Simulation summary

ωB97M-V/C-PCM//B3LYP-D4 run on Si–H bond cleavage in SiH3-H by F⁻ in aqueous solution, 3 further explicit waters, etchant at 1 mol/L, associative path (remark: this method missed its lab check) finished: ΔG_RC relative to isolated reactants (T = 25 °C) = 31.7 kJ/mol, first transition-state free energy referenced to the reactants at infinite separation (silicon–fluorine bond formation, 25 °C) = 59.6 kJ/mol, Gibbs free energy of the intermediate (adduct) relative to the separated reactants at 25 °C = 47.8 kJ/mol, Gibbs energy change from the separated reactants to transition state 2 (Si–H bond scission accompanied by hydrogen transfer) at 25 °C = 101.9 kJ/mol, relative Gibbs energy of the post-reaction complex (25 °C, separated reactants as zero) = -27.7 kJ/mol
PBE0-D3(BJ)/SMD//B3LYP-D4 run on the aqueous cleavage of the Si-Sn bond of SiF3-SnH3 (a cluster model of SiGeSn) by water, 3 further explicit waters, in pure water, associative path (remark: this method missed its lab check) finished: ΔG_RC relative to isolated reactants (T = 25 °C) = 25.2 kJ/mol, first transition-state free energy referenced to the reactants at infinite separation (silicon–oxygen bond formation, 25 °C) = 29.9 kJ/mol, ΔG for forming the first intermediate, an adduct, from the separate reactants at 25 °C = 18.4 kJ/mol, Gibbs free energy of the second intermediate (adduct) relative to the separated reactants at 25 °C = 14.1 kJ/mol, ΔG(separated reactants → Si-Sn cleavage TS3) at 25 °C = 51.1 kJ/mol, G_rel of intermediate 3 (bond cleaved, new substituent on the central atom, 25 °C, zero at isolated reactants) = 26.0 kJ/mol